SG4 gives Ir2GaAl [P4/mmm] (on the lattice of Co2GaAl) a density of states within about 0.2 eV of the Fermi energy of 0.238 states/eV per atom and an average Fermi velocity of 4.012 10⁵ m/s.

DFT-HSE06 predicts that PdAuAg [I4mm] has a density of states within about 0.2 eV of the Fermi energy of 0.293 states/eV per atom and an average Fermi velocity of 10.07 10⁵ m/s.

DFT-PBEsol gives ordered In2Se2.5S0.5 [Pm, #6] a bulk elastic modulus of 28 GPa.

DFT-r2SCAN gives Al4InN2P3 [R3m, #160] ((10-10) plane strained biaxially by +1%) a strain perpendicular to the (10-10) plane of -0.756 %.